First-principles data

| compound | space group | method | B$_0$ [GPa] |
|---|---|---|---|
| ordered Al$_{0.5}$In$_{0.5}$Se | Cm | MACE-MPA-0+D3(BJ) (machine-learned potential) | 25 |
| CdZn2HgTe4 | I-4 | DFT-PBEsol | 46 |
| Sn$_2$Si$_5$C | I$\bar{4}$ | PET-MAD-S 1.6 (machine-learned potential) | 87 |
| HfZrTiNi4P4 | Pm | SevenNet-0 (machine-learned potential) | 163 |
| Ba2Ag2Sn | C2/c | DFT-PBEsol | 40 |
| Co$_4$CuPt$_3$Ni$_6$ | P1 | EAM (force field) | 193 |
| MgYPd$_4$Sn$_2$ | R$\bar{3}$m | MACE-MPA-0 (machine-learned potential) | 99 |
| Ta$_3$Mo$_4$ | R$\bar{3}$m | DFT-PBEsol | 252 |
| LaAuInGa2 | Imm2 | PET-OMat-S (machine-learned potential) | 71 |
| FeCo$_7$Pd$_4$ | P3m1 | PET-OMat-S (machine-learned potential) | 175 |
| RbKPtTe2 | Imm2 | DFT-PBEsol | 25 |
| Co$_3$PdZr$_2$Si$_4$ | C222 | DFT (r2SCAN) | 191 |